Computed values

CrMnIrAl (F-43m)
functional: r²SCAN + spin-orbit coupling
spin magnetization: 0.22 T